When an adsorbed Ir monomer on Ag(111) stretched biaxially by 3% is calculated with r2SCAN+rVV10 (remark: functionals disagree on its spin), the closest Ag separation at the diffusion saddle point (lowest-barrier hop) is 2.58 Å, the height above the topmost atom of the clean surface at the saddle point of the lowest-barrier hop is 1.79 Å, the QTAIM (Bader) charge at the saddle point of the lowest-barrier hop is -0.27 e and the absolute Hirshfeld spin moment of the adatom at the saddle point of the easiest hop is 1.62 μ_B.